Crystal	Space group	Case	Theory	WF [eV]
Hf2PdGe2 (hafnium palladium germanide)	P4/mbm, #127	(100) facet, 9.8 Å film	optB88-vdW	3.8
intermetallic NbPdZn2(110)	P4/mmm, #123	8.1 Å film	rMS-RPBEl	4.2